tetragonal KNbO3, ε_[001] = -2%, uniaxial by SevenNet-l3i5 (machine-learned potential) => energy relative to the unstrained cell 1.615 meV/atom, uniaxial stress, positive in tension -2.031 GPa
tetragonal Cs5AgCl4 [I4/mmm, no. 139], ε_[001] = +0.8%, uniaxial by PBEsol+D3(BJ) => energy relative to the unstrained cell 0.241 meV/atom, uniaxial stress, positive in tension 0.294 GPa
trigonal Ga2BP3 [P3m1, no. 156] by GGA-PBEsol => energy of formation -0.19 eV/atom
trigonal PbMgSnS3 [P3m1, no. 156], constrained to the PbCdSnS3 lattice by GGA-PBEsol => mean distance to the nearest neighbour 2.796 Å, mean distance from the Mg site to its 6 nearest neighbours 2.702 Å
wurtzite GaP [P63mc], -2.25% biaxial strain in the (11-20) plane by GFN1-xTB (tight binding) => energy relative to the unstrained cell 10.42 meV/atom, mean in-plane stress, positive in tension -3.342 GPa
tetragonal MnPtAg [I4mm, no. 107] by OFR2 => energy of formation -0.11 eV/atom
rhombohedral LaZnGa2 [R-3m, no. 166], constrained to the LaAuGa2 lattice by AM05 => density of states within about 0.2 eV of the Fermi level 0.388 states/eV per atom, mean Fermi velocity 5.567 10⁵ m/s
monoclinic Ba6SeTe3S2 [C2, no. 5] by GGA-PBEsol => energy of formation -1.93 eV/atom
W2MoC2Si [Amm2] by r2SCAN meta-GGA => lattice constant a 2.820 Å, lattice constant b 2.944 Å, lattice constant c 17.58 Å, density 11.74 g/cm³, mean distance to the nearest neighbour 2.249 Å
orthorhombic CoCd3O4 [Pmmm, no. 47] by GGA-PBEsol => net moment 0.00 μB/atom
chalcopyrite CuInSe2 [I-42d, no. 122], ε_[110] = -0.8%, uniaxial by r2SCAN meta-GGA => lowest optical phonon at the zone centre (negative if imaginary) 57.75 cm⁻¹, mean lattice thermal conductivity at 300 K 7.639 W/(m K), lattice thermal conductivity across the c axis at 300 K 7.595 W/(m K), lattice thermal conductivity along the c axis at 300 K 7.727 W/(m K), mean lattice thermal conductivity at 300 K with a single isotope of each element 7.682 W/(m K); vs lab value: unstrained CuInSe2 (I-42d): thermal conductivity = 3.7 W/(m K) (298 K); unstrained CuInSe2 (chalcopyrite, I-42d): thermal conductivity = 3.7 W/(m K) (300 K)
rhombohedral LiLaTe2 [R-3m, no. 166] by PET-MAD-S 1.6 (machine-learned potential) => bulk modulus 32 GPa